Simulation summary

- Fe(CH3N5)2(OH)2(H2O)2⁺ (aq), distorted octahedral, sextet, ligand bound by 2 ring N, protonated at ring N ×2; ligand, in any protonation state: 5-aminotetrazolate: ωB97M-V/SMD//B3LYP-D4 with no outer waters ε_HOMO -9.485 eV, energy of the lowest unoccupied molecular orbital (which may be diffuse) -0.742 eV, solvation energy from a continuum solvent model -323.5 kJ/mol, electric dipole moment μ (centre-of-mass origin) 15.97 D
- a Ga dangling bond (backed by three N) with added H near the interface of Al2O3 on Al0.25Ga0.75N(0001), 0.8 Å into the Al0.25Ga0.75N from interface 1, the Ga face, (0001), of Al0.25Ga0.75N against Al2O3: r2SCAN meta-GGA (remark: one site in one model; a lower structure may be missing; not checked against measurements) passivation reaction energy E_r (products minus reactants) using H2 molecules as the reference, with the Fermi level halfway between the Al0.25Ga0.75N band edges -0.07 eV
- reduced-density amorphous InGaZnO4 (ρ = 5.53 g cm⁻³), In atom (neighbours O at 2.03, 2.10, 2.13 and 2.18 Å; H at 1.94 Å; nearest metal In at 3.21 Å; 1.94 Å from the defect) at an O vacancy holding one H (charge -1; as H on metal; the missing O was bonded to 3 In and 1 Zn; nearest metals In at 1.7 Å, Zn at 2.0 Å, In at 2.5 Å, In at 2.7 Å and In at 2.8 Å): r2SCAN ΔSCF (remark: not checked against measurements; a learned potential made the glass; it may ionize in a larger cell; metals trap two of the electrons, and in HSE06 such forms are almost never as stable as charge +1; without the cell's charged background, about 0.2 eV higher per unit of positive charge) E_B(In 3d) − ⟨E_B(In 3d, defect-free film)⟩ -0.20 eV
- non-crystalline In-Ga oxide of metal composition In:Ga = 1:5, H atom (neighbours Ga at 1.88 Å (which has 3 O), In at 2.38 Å (5 O); nearest O at 2.54 and 2.55 Å; H at 0.936 Å) at an O vacancy holding two H (charge +1; as H2; the missing O was bonded to 1 In and 2 Ga; nearest metals Ga at 1.9 Å, Ga at 2.2 Å, In at 2.4 Å, Ga at 3.3 Å and Ga at 3.6 Å): HSE06 on r2SCAN geometries (remark: a learned potential made the glass; this form is never the stable one in HSE06) local s spin magnetization inside the PAW sphere 0.070 electrons